DFT results

[rev-vdW-DF2] tetragonal ordered MnIn0.5Ga0.5 (P4/mmm): net magnetic moment μ = 1.24 Bohr magnetons per atom